{"formula": "cubic copper manganese oxide (CuMn7O12)", "sg": "Im-3", "xc": "DFT-r2SCAN", "net moment [μB/atom]": 1.30}
{"formula": "tetragonal barium molybdenum phosphide (BaMo2P2)", "sg": "I4/mmm", "xc": "DFT-r2SCAN", "net moment [μB/atom]": 0.00}
{"formula": "monoclinic potassium sodium barium fluoride (KNaBa2F6)", "sg": "P21/m", "xc": "DFT-r2SCAN", "net moment [μB/atom]": 0.00}
{"formula": "LaNi4RhH6", "sg": "P3m1", "xc": "DFT-r2SCAN", "remark": "the magnetic order is undecided", "net moment [μB/atom]": 0.04}
{"formula": "monoclinic ordered Ba0.5Ca0.5P3", "sg": "Cm", "xc": "r²SCAN+rVV10", "net moment [μB/atom]": 0.00}
{"formula": "cubic francium rubidium cobalt fluoride (Fr2RbCoF6)", "sg": "Fm-3m", "xc": "r²SCAN+U", "remark": "the magnetic order is undecided", "net moment [μB/atom]": 0.40}
{"formula": "orthorhombic gadolinium nickel germanide (GdNiGe3)", "sg": "Cmmm", "xc": "DFT-r2SCAN", "net moment [μB/atom]": 0.00}
{"formula": "hexagonal cesium iron oxide (CsFe2O4)", "sg": "P6322", "xc": "DFT-r2SCAN", "net moment [μB/atom]": 0.00}